The (011) surface of InB3O6 (Ibam) was studied in r2SCAN meta-GGA, where its surface formation energy equals 0.38 J m-2.